## Cs2O6OsRb3 [C2/m]
DFT-r2SCAN results
mean electron mass: 2.80 m_e

## O6PoRb6 [R-3]
DFT-r2SCAN results
mean electron mass: 0.55 m_e

## Ag2Gd2S3Se [Cm]
DFT-r2SCAN results
mean electron mass: 0.46 m_e

## ClN2Rb2 [C2/m]
r2SCAN+rVV10 results
mean electron mass: 2.60 m_e

## CuAlTe2 [I-42d]
r2SCAN+rVV10 results
mean electron mass: 0.42 m_e

## Li6HfZr2N6 [P-31m]
DFT-r2SCAN results
mean electron mass: 0.81 m_e

## Ba2Cl6Pd [P21/c]
r2SCAN+rVV10 results
mean electron mass: 11.00 m_e

## C4H8N2O3 [P21/c]
r2SCAN+rVV10 results
mean electron mass: 2.40 m_e

## BaPtCm2O5 [P4/mbm]
DFT-r2SCAN results
mean electron mass: 3.50 m_e

## Na3Lu(CO3)3 [Ama2]
DFT-r2SCAN results
mean electron mass: 0.79 m_e

## C3H7BaN3O3S3 [P21/c]
r2SCAN+rVV10 results
mean electron mass: 4.20 m_e

## ClGaSe [Pmn21]
r2SCAN+rVV10 results
mean electron mass: 0.35 m_e

## thiourea phase I (CH4N2S)
r2SCAN+rVV10 results
mean electron mass: 2.60 m_e

## CaAg2GeSe4 [Pmn21]
r2SCAN+rVV10 results
mean electron mass: 0.21 m_e

## YInWO6 [P42nm]
DFT-r2SCAN results
mean electron mass: 2.10 m_e

## C9H7ClN2S2 [P21]
r2SCAN+rVV10 results
mean electron mass: 3.40 m_e

## AmBrI [Pnma]
r2SCAN+rVV10 results
mean electron mass: 0.49 m_e

## C14H13O5P [P-1]
r2SCAN+rVV10 results
mean electron mass: 3.80 m_e

## Hg2INaO6 [R-3]
DFT-r2SCAN results
mean electron mass: 0.32 m_e

## Cl2LaO2U [P4mm]
r2SCAN+U results
mean electron mass: 1.30 m_e

## CCaF [C2/m]
DFT-r2SCAN results
mean electron mass: 0.69 m_e

## Br2DyI [C2/m]
r2SCAN+rVV10 results
mean electron mass: 0.84 m_e

## ZnInVF6 [C2]
r2SCAN+U results
mean electron mass: 23.00 m_e

## Ho2K3ScTe6 [C2/m]
r2SCAN+rVV10 results
mean electron mass: 0.59 m_e